At the LAK ΔSCF on r2SCAN geometries level, an O atom (of a hydroxyl; neighbours Ga at 1.93 Å (which has 5 O), In at 2.14 Å (6 O); H at 0.977 Å; 0.98 Å from the defect) at interstitial H (charge -1; as a hydroxyl; nearest metals In at 2.6 Å, Ga at 2.6 Å, In at 2.7 Å, Ga at 2.8 Å and In at 2.8 Å) in amorphous phase of In-Ga-Zn-O with 2:3:1 cation stoichiometry (remark: a learned potential made the glass; metals trap two of the electrons, and in HSE06 such forms are almost never as stable as charge +1; includes a lasting rearrangement of the glass; without the cell's charged background, about 0.2 eV higher per unit of positive charge) shows an O 1s chemical shift in binding energy, referenced to the average of all O sites in the defect-free film of 0.55 eV. According to PBEsol ΔSCF on r2SCAN geometries, an O atom (bonded to 1 Hf at 2.06 Å and 3 W at 2.08 to 2.19 Å; 2.9 Å from the defect's centre; 1.3 Å outside the electrode's outer plane) at C on O's site (1.5 Å outside the electrode's outer plane) in a stack of monoclinic HfO2(010) between W(110) electrodes with 5.6 more O per nm² (remark: atoms' shifts narrowly missed their lab check; one small model of the interface; the shift's zero is unsure by a few tenths of an eV) has an O 1s core-level binding-energy shift ΔEB from the mean peak position 3 to 5.5 Å from the metal in monoclinic HfO2(010) with the defect absent of 0.53 eV, an O 1s initial-state BE shift relative to the average for atoms between 3 and 5.5 Å from the metal in pristine monoclinic HfO2(010) of 1.21 eV and a final-state (screening) component of the O 1s binding-energy shift with respect to the mean peak position 3–5.5 Å from the metal in monoclinic HfO2(010) without the defect of -0.68 eV. At the r2SCAN ΔSCF level, an O atom (neighbours Ga at 1.86 Å (which has 4 O), Zn at 1.99 Å (4 O), Zn at 2.09 Å (4 O), In at 2.18 Å (6 O)) in amorphous In-Ga-Zn oxide (In:Ga:Zn = 2:1:3) (defect-free, quenched sample 7) (remark: not checked against measurements; a learned potential made the glass) shows an O 1s chemical shift in binding energy, referenced to the average of all O sites in the defect-free film of 0.82 eV. At the HSE06 ΔSCF level, an O atom (bonded to 2 Hf at 1.95 to 2.06 Å with an angle of 107°; 2.0 Å from the defect's centre; 3.1 Å into the amorphous HfO2 from the SiO2/HfO2 interface nearest the channel's upper face) at an O vacancy (charge +2; 4.5 Å into the amorphous HfO2 from the SiO2/HfO2 interface nearest the channel's upper face) in a stack of film of HfO2 on SiO2-covered Si(001) (remark: atoms' shifts narrowly missed their lab check; one small model of the interface; includes a wider rearrangement of the stack; a final state kept from drawing electrons into an empty level) shows an O 1s core-level shift relative to the same atom in the defect-free structure of -0.66 eV. According to PBEsol ΔSCF on r2SCAN+rVV10 geometries, an O atom (in C9H21O3Ti; bonded to C and Ti, and to Zn of the surface; one of 2 alike) of the adsorbed product of the step Ti(OiPr)4 → Ti(OiPr)3* + OiPr* on clean (10-10) surface of wurtzite ZnO (coverage 0.75 per nm²) (remark: not checked against measurements; the product may have lower forms) has an oxygen 1s core-level binding-energy shift relative to O bonded to C and Ti in gaseous Ti(OiPr)4 of 0.14 eV. According to LAK ΔSCF on r2SCAN geometries, an O atom (neighbours Ga at 1.96 Å (which has 4 O), Ga at 1.98 Å (4 O), Zn at 1.98 Å (4 O), Zn at 2.24 Å (4 O); 2.81 Å from the defect) at an O vacancy (charge +2; the missing O was bonded to 2 Ga and 2 Zn; nearest metals Zn at 2.1 Å, Ga at 2.5 Å, Zn at 2.5 Å, Ga at 3.3 Å and Ga at 3.3 Å) in amorphous phase of In-Ga-Zn-O with 1:3:6 cation stoichiometry (remark: not checked against measurements; a learned potential made the glass; includes a lasting rearrangement of the glass; without the cell's charged background, about 0.2 eV higher per unit of positive charge) has an O 1s chemical shift in binding energy, referenced to the average of all O sites in the defect-free film of 0.83 eV. At the HSE06 ΔSCF on r2SCAN geometries level, an O atom (of a hydroxyl; neighbours Ga at 1.86 Å (which has 4 O), Ga at 1.90 Å (4 O); H at 0.999 Å; 1.0 Å from the defect) at interstitial H (charge -1; as a hydroxyl; nearest metals Ga at 2.4 Å, Ga at 2.5 Å, Ga at 2.5 Å, In at 2.9 Å and Ga at 3.2 Å) in amorphous In-Ga mixed oxide with a molar In-to-Ga ratio of 1:2 (remark: a learned potential made the glass; metals trap two of the electrons, and in HSE06 such forms are almost never as stable as charge +1; without the cell's charged background, about 0.2 eV higher per unit of positive charge) shows an O 1s chemical shift in binding energy, referenced to the average of all O sites in the defect-free film of 0.74 eV. At the r2SCAN ΔSCF level, an O atom (of a hydroxyl; neighbours Ga at 1.86 Å (which has 4 O), Ga at 1.97 Å (5 O); H at 0.968 Å; 0.97 Å from the defect) at interstitial H (charge -1; as a hydroxyl; nearest metals Ga at 2.4 Å, Ga at 2.4 Å, Ga at 2.9 Å, Ga at 3.3 Å and Ga at 3.4 Å) in amorphous form of Ga2O3 (remark: a learned potential made the glass; metals trap two of the electrons; includes a lasting rearrangement of the glass; without the cell's charged background, about 0.2 eV higher per unit of positive charge) shows an O 1s chemical shift in binding energy, referenced to the average of all O sites in the defect-free film of 1.79 eV. At the HSE06 ΔSCF on r2SCAN geometries level, an O atom (neighbours Ga at 1.86 Å (which has 4 O), Ga at 1.87 Å (4 O), Ga at 1.89 Å (4 O)) in amorphous In-Ga mixed oxide with a molar In-to-Ga ratio of 1:5 (defect-free, quenched sample 5) (remark: not checked against measurements; a learned potential made the glass) shows an O 1s chemical shift in binding energy, referenced to the average of all O sites in the defect-free film of 0.61 eV. According to HSE06 ΔSCF, an O atom (bonded to 2 Si at 1.62 to 1.65 Å with an angle of 109°; 5.3 Å from the defect's centre; 2.0 Å into the amorphous SiO2 from the interface) at an O vacancy (charge 0; 6.2 Å into the amorphous SiO2 from the interface) in a stack of layer of (001)-oriented m-HfO2 with an amorphous SiO2 underlayer (remark: atoms' shifts narrowly missed their lab check; one small model of the interface; includes this model's interface dipole) has an O 1s binding energy shift with respect to the average peak position within the monoclinic HfO2 without the defect of 1.58 eV. At the r2SCAN ΔSCF on r2SCAN+rVV10 geometries level, an O atom (bonded to H and C, and to Cu of the surface; donating an H bond to O) of intact adsorbed acetylacetone (enol) on clean Cu(100) surface (coverage 0.99 per nm²) (remark: not checked against measurements) shows a core-level O 1s binding-energy shift (relative to O bonded to H and C in gaseous Hacac, after adding the adsorbate-free surface's work function) of -1.96 eV, an initial-state part of the O 1s shift (relative to O bonded to H and C in gaseous Hacac, after adding the adsorbate-free surface's work function) of 0.94 eV and a final-state (screening) part of the O 1s shift (relative to O bonded to H and C in gaseous Hacac, after adding the adsorbate-free surface's work function) of -2.90 eV. At the HSE06 ΔSCF on r2SCAN+rVV10 geometries level, an O atom (in C2H7O3Si; bonded to C and Si; accepting an H bond from O) of the adsorbed product of the step O-Si(OMe)3* + H2O → O-Si(OH)(OMe)2* + MeOH (earlier: Si(OMe)4 binds at O-H and loses OMe as MeOH) on am-SiO2 with a surface OH concentration of 4.1 per nm² (coverage 0.69 per nm²) (remark: not checked against measurements; one small patch, and a learned potential made the glass; the surface is metastable, as it has a lower form; the product may have lower forms) shows a core-level O 1s binding-energy shift (relative to O bonded to C and Si in gaseous Si(OMe)4) of 0.35 eV. According to HSE06 ΔSCF, an O atom (bonded to 3 Zn at 1.98 to 2.08 Å and 1 In at 2.15 Å; 2.9 Å from the defect's centre; 5.7 Å into the amorphous InGaZn4O7 from the interface) at an O vacancy (charge 0; 5.5 Å into the amorphous InGaZn4O7 from the interface) in a stack of amorphous HfO2 on amorphous InGaZn4O7 (remark: atoms' shifts narrowly missed their lab check; one small model of the interface) has an O 1s binding energy shift relative to the average inside the defect-free amorphous InGaZn4O7 of -0.31 eV. According to HSE06 ΔSCF, an O atom (bonded to 1 Zn at 1.84 Å, 1 Ga at 1.86 Å and 1 In at 2.17 Å; 3.8 Å from the defect's centre; 1.8 Å into the amorphous In3GaZn2O8 from the interface) at an In vacancy with added 2 H (charge -1; 2.0 Å into the amorphous In3GaZn2O8 from the interface) in a stack of non-crystalline Al2O3 layer over a non-crystalline In3GaZn2O8 underlayer (remark: atoms' shifts narrowly missed their lab check; one small model of the interface) has an O 1s binding energy shift relative to the average inside the defect-free amorphous In3GaZn2O8 of -0.78 eV. According to r2SCAN ΔSCF, the O atom (of those within 4 Å) whose 1s level changes most at an O vacancy holding two H (charge 0) in low-density a-InGaZnO4 (ρ = 5.24 g/cm³) (remark: not checked against measurements; a learned potential made the glass; some sites include a lasting rearrangement of the glass) has an average O 1s binding energy shift of 9 sites with respect to the O average in the defect-free film of 0.10 eV, a XPS binding-energy shift of O 1s from the oxygen average in the defect-free film (lowest value among 9 sites) of -0.90 eV, an O 1s core-level binding energy shift relative to the O average in the defect-free film (maximum over 9 sites) of 0.82 eV and an O 1s binding energy shift scatter (1σ, 9 sites) of 0.50 eV. According to r2SCAN ΔSCF on r2SCAN+rVV10 geometries, an O atom (bonded to C, and to W of the surface) of intact adsorbed RuCpEt(CO)2 on clean W(110) surface (coverage 0.88 per nm²) (remark: not checked against measurements) has a core-level O 1s binding-energy shift (relative to O bonded to C in gaseous RuCpEt(CO)2, after adding the adsorbate-free surface's work function) of -2.99 eV, an initial-state part of the O 1s shift (relative to O bonded to C in gaseous RuCpEt(CO)2, after adding the adsorbate-free surface's work function) of 0.00 eV and a final-state (screening) part of the O 1s shift (relative to O bonded to C in gaseous RuCpEt(CO)2, after adding the adsorbate-free surface's work function) of -2.99 eV. At the HSE06 ΔSCF on r2SCAN geometries level, the Lu-Y pair (Lu_Hf–Y_Hf) in monoclinic hafnium dioxide (charge 0, atom: O with 1 O at 1.50 Å, 1 Hf at 2.20 Å, 1 Lu at 2.20 Å and 1 Y at 3.02 Å, 2.2 Å from the defect) (remark: such values missed their lab check) shows an O 1s core-level shift relative to the same site in the perfect crystal of 2.65 eV and an O 1s XPS chemical shift vs. the mean of all oxygen sites in the defect-free crystal of 2.39 eV. According to r2SCAN ΔSCF, an O atom (neighbours In at 2.01 Å (which has 5 O), In at 2.08 Å (6 O); 3.85 Å from the defect) at an O vacancy (charge +2; the missing O was bonded to 2 In and 1 Ga; nearest metals Ga at 1.3 Å, In at 2.4 Å, In at 2.5 Å, Zn at 2.9 Å and In at 3.3 Å) in amorphous phase of In-Ga-Zn-O with 10:1:1 cation stoichiometry (remark: not checked against measurements; a learned potential made the glass; includes a lasting rearrangement of the glass; without the cell's charged background, about 0.2 eV higher per unit of positive charge) has an O 1s chemical shift in binding energy, referenced to the average of all O sites in the defect-free film of -1.05 eV. According to HSE06 ΔSCF on r2SCAN geometries, an O atom (neighbours Ga at 1.92 Å (which has 4 O), In at 2.15 Å (5 O), In at 2.25 Å (6 O), In at 2.34 Å (6 O); 3.96 Å from the defect) at an O vacancy (charge +2; the missing O was bonded to 1 In and 2 Ga; nearest metals Ga at 2.1 Å, In at 2.3 Å, Ga at 2.4 Å, Ga at 3.0 Å and In at 3.5 Å) in amorphous In-Ga mixed oxide with a molar In-to-Ga ratio of 1:1 (remark: not checked against measurements; a learned potential made the glass; without the cell's charged background, about 0.2 eV higher per unit of positive charge) has an O 1s chemical shift in binding energy, referenced to the average of all O sites in the defect-free film of 0.20 eV. At the RPBE ΔSCF on r2SCAN+rVV10 geometries level, an O atom (in C8H21HfO4; bonded to C and Hf; O-C 1.40 Å, O-Hf 1.91 Å) of reacted Hf(OEt)4 (turned into C8H21HfO4 (with H from the slab, on Ru)) on Ru(0001) with 1 ML of H in fcc sites (coverage 0.63 per nm²) (remark: not checked against measurements; other products may be lower) shows a core-level O 1s binding-energy shift (relative to O bonded to C and Hf in gaseous Hf(OEt)4, a mean over 4 such atoms, after adding the adsorbate-free surface's work function) of -0.88 eV. According to HSE06 ΔSCF on HSE06+D3(BJ) geometries, an O atom (bonded to 1 H at 0.97 Å and 2 Hf at 2.11 to 2.16 Å; bonded to the added H; 0.8 Å into the amorphous HfO2 from the interface) at a Se vacancy with added 2 H (charge +2; 1.3 Å into the monolayer WSe2 from the interface) in a stack of HfO2 (amorphous) on WSe2 (monolayer) (remark: atoms' shifts narrowly missed their lab check; one small model of the interface) has an O 1s binding energy shift relative to the average inside the defect-free amorphous HfO2 of 1.78 eV. At the HSE06 ΔSCF level, an O atom (bonded to 2 Si at 1.64 to 1.68 Å with an angle of 135°; 3.0 Å from the defect's centre; 0.4 Å into the Si from the interface) at a Si vacancy (charge -1; spin moment 1 μB; 2.1 Å into the Si from the interface) in a stack of SiO2/Si(001) stack compressed biaxially by 1.5% (remark: atoms' shifts narrowly missed their lab check; one small model of the interface; the mean of any spin-split line; includes this model's interface dipole) shows an O 1s binding energy shift relative to the average inside the defect-free amorphous SiO2 of -2.22 eV. At the r2SCAN ΔSCF on r2SCAN+rVV10 geometries level, an O atom (bonded to C and Hf, and to Ti of the surface; one of 3 alike) of intact adsorbed Hf(OMe)4 on hydroxylated anatase TiO2(001) surface (4.7 terminal OH/nm²) (coverage 0.78 per nm²) (remark: not checked against measurements; the real surface's full reconstruction is left out) shows an EB(O 1s) − EB(O 1s of O bonded to C and Hf in Hf(OMe)4 gas) of 0.33 eV, an initial-state part of the O 1s shift (relative to O bonded to C and Hf in gaseous Hf(OMe)4) of 1.91 eV and a final-state (screening) part of the O 1s shift (relative to O bonded to C and Hf in gaseous Hf(OMe)4) of -1.58 eV. At the PBEsol ΔSCF on r2SCAN+rVV10 geometries level, an O atom (in Cl2MoO2; bonded to Mo, and to Si of the surface) of reacted MoO2Cl2 (turned into BrCl2MoO2 (with Br from the slab, on Si)) on (2×1)-reconstructed Si(100) surface with each dimer atom capped by one Br (coverage 0.85 per nm²) (remark: not checked against measurements; other products may be lower; less sure, as electrons probably drifted into a level that the hole pulls down) shows an O 1s binding energy shift relative to O bonded to Mo in gas-phase MoO2Cl2 of -2.17 eV. According to r2SCAN ΔSCF, an O atom (of a hydroxyl; neighbours Ga at 2.04 Å (which has 5 O), In at 2.17 Å (5 O), In at 2.49 Å (5 O); H at 1.002 Å; 1.0 Å from the defect) at an O vacancy holding two H (charge +2; as one H on metal and a hydroxyl; the missing O was bonded to 3 In and 1 Ga; nearest metals Ga at 2.0 Å, In at 2.1 Å, In at 2.2 Å, In at 2.4 Å and In at 3.6 Å) in amorphous In-Ga mixed oxide with a molar In-to-Ga ratio of 3:1 (remark: a learned potential made the glass; without the cell's charged background, about 0.2 eV higher per unit of positive charge) has an O 1s chemical shift in binding energy, referenced to the average of all O sites in the defect-free film of 1.31 eV. According to LAK ΔSCF on r2SCAN geometries, an O atom (neighbours Ga at 1.86 Å (which has 5 O), Ga at 1.90 Å (4 O), Zn at 2.04 Å (4 O), Zn at 2.17 Å (4 O)) in amorphous Ga-Zn mixed oxide with a molar Ga-to-Zn ratio of 1:5 (defect-free, quenched sample 6) (remark: not checked against measurements; a learned potential made the glass) has an O 1s chemical shift in binding energy, referenced to the average of all O sites in the defect-free film of 0.92 eV. According to r2SCAN ΔSCF, an O atom (bonded to 2 Si at 1.62 Å with an angle of 126°; 3.4 Å from the defect's centre; 4.2 Å into the amorphous SiO2 from the electrode's outer plane) at interstitial F (1.7 Å into the amorphous SiO2 from the electrode's outer plane) in a stack of amorphous SiO2 between Mo(110) electrodes with 1.8 more O per nm² (remark: atoms' shifts narrowly missed their lab check; one small model of the interface; the stack has a lower, rebuilt form; the shift's zero is unsure by a few tenths of an eV) has an O 1s binding energy minus its average over sites 3 to 5.5 Å from the metal in amorphous SiO2 without the defect of 0.03 eV. At the PBEsol ΔSCF on HSE06 geometries level, an O atom (bonded to 1 In at 2.02 Å and 2 Hf at 2.05 to 2.17 Å; 2.3 Å from the defect's centre; 0.3 Å into the amorphous In3GaZn2O8 from the interface) at an O vacancy (charge +2; 0.7 Å into the amorphous In3GaZn2O8 from the interface) in a stack of non-crystalline HfO2 layer over a non-crystalline In3GaZn2O8 underlayer (remark: atoms' shifts narrowly missed their lab check; one small model of the interface) shows an O 1s core-level shift relative to the same atom in the defect-free structure of 0.66 eV, an initial-state contribution to the O 1s core-level shift relative to the same atom without the defect of 0.66 eV and a final-state term of ΔEB(O 1s) relative to the same atom in the defect-free model of 0.00 eV. According to r2SCAN ΔSCF on r2SCAN+rVV10 geometries, an O atom (in HO2; bonded to O, and to 2 In of the surface) of reacted H2O2 (split into HO2 (on In) and H (on O)) on clean bixbyite In2O3(111) surface (coverage 0.56 per nm²) (remark: not checked against measurements; other products may be lower; less sure, as electrons probably drifted into a level that the hole pulls down) has an O 1s binding energy shift relative to the O atom bonded to H and O in gas-phase H2O2 of -3.60 eV and a core-hole screening contribution to the O 1s binding-energy shift relative to O bonded to H and O in gaseous H2O2 of -3.23 eV. According to HSE06 ΔSCF, an O atom (bonded to 1 Ga at 1.82 Å, 1 Zn at 1.98 Å and 1 In at 2.08 Å; 1.6 Å from the defect's centre; 3.0 Å into the amorphous InGa3Zn2O8 from the interface) at interstitial H (charge +1; 1.6 Å into the amorphous InGa3Zn2O8 from the interface) in a stack of amorphous Al2O3 on amorphous InGa3Zn2O8 (remark: atoms' shifts narrowly missed their lab check; one small model of the interface) has an O 1s binding energy shift relative to the average inside the defect-free amorphous InGa3Zn2O8 of 0.39 eV. According to PBEsol ΔSCF on r2SCAN geometries, an O atom (bonded to 2 Zr at 2.11 to 2.18 Å and 1 W at 2.11 Å; 1.8 Å from the defect's centre; 2.0 Å into the orthorhombic Hf0.5Zr0.5O2 from the electrode's outer plane that the polarization points towards) at an O vacancy (2.1 Å into the orthorhombic Hf0.5Zr0.5O2 from the electrode's outer plane that the polarization points towards) in a stack of W(001)/orthorhombic Hf0.5Zr0.5O2/W(001) stack with 6.0 extra O atoms per nm² (remark: atoms' shifts narrowly missed their lab check; one small model of the interface; the stack has a lower, rebuilt form; the shift's zero is unsure by a few tenths of an eV) has an O 1s BE shift with respect to the mean pristine orthorhombic Hf0.5Zr0.5O2 line between 3 and 5.5 Å from the metal of -0.33 eV, an initial-state part of the O 1s shift (relative to the mean line 3 to 5.5 Å from the metal in the orthorhombic Hf0.5Zr0.5O2 without the defect) of 0.36 eV and a final-state (screening) part of the O 1s shift (relative to the mean line 3 to 5.5 Å from the metal in the orthorhombic Hf0.5Zr0.5O2 without the defect) of -0.69 eV. According to r2SCAN ΔSCF on HSE06 geometries, an O atom (bonded to 1 Al at 1.79 Å, 2 Zn at 1.93 to 1.97 Å and 1 Mg at 2.17 Å; bonded to the added Mg; 0.5 Å into the amorphous InGaZn4O7 from the interface) at Mg on Zn's site with added H (charge +1; 2.2 Å into the amorphous InGaZn4O7 from the interface) in a stack of non-crystalline Al2O3 layer over a non-crystalline InGaZn4O7 underlayer (remark: atoms' shifts narrowly missed their lab check; one small model of the interface) has an O 1s binding energy shift relative to the average inside the defect-free amorphous InGaZn4O7 of 0.81 eV.